First-principles data

crystal; system; functional; result
[Hf(H3SiO4)(OH)3(H2O)2] (solvent: water); "distorted octahedral, singlet, ligand bound by 1 O, protonated at O ×3; ligand, in any protonation state: silicate"; B3LYP-D4/C-PCM with no outer waters; "Hf–O(ligand) bond length 2.080 Å; shortest Hf–OH bond length 2.008 Å; longest Hf–OH bond length 2.045 Å; shortest Hf–O(water) distance 2.317 Å; longest Hf–OH2 bond length 2.356 Å"
aqueous [Hf(NO3)(OH)3(H2O)3]; "capped octahedral, singlet, ligand bound by 1 O; ligand, in any protonation state: nitrate"; B3LYP-D4/C-PCM with no outer waters; "Hf–O(ligand) bond length 2.359 Å; shortest Hf–OH bond length 2.030 Å; longest Hf–OH bond length 2.035 Å; shortest Hf–O(water) distance 2.298 Å; longest Hf–OH2 bond length 2.335 Å"
aqueous [Hf(H3SiO4)(OH)4(H2O)]⁻; "octahedral, singlet, ligand bound by 1 O, protonated at O ×3; ligand, in any protonation state: silicate"; B3LYP-D4/C-PCM with no outer waters; "Hf–O(ligand) bond length 2.107 Å; shortest Hf–OH bond length 2.056 Å; longest Hf–OH bond length 2.112 Å; Hf–O(H2O) bond length 2.350 Å"
[Hf(HO2)(OH)3(H2O)2] (solvent: water); "distorted pentagonal bipyramidal, singlet, ligand bound by 1 O and 1 OH, protonated at coordinated O; ligand, in any protonation state: peroxide"; B3LYP-D4/C-PCM with no outer waters; "Hf–O(ligand) bond length 2.100 Å; bond length from Hf to the ligand's OH 2.311 Å; shortest Hf–OH bond length 2.035 Å; longest Hf–OH bond length 2.060 Å; shortest Hf–O(water) distance 2.337 Å; longest Hf–OH2 bond length 2.359 Å"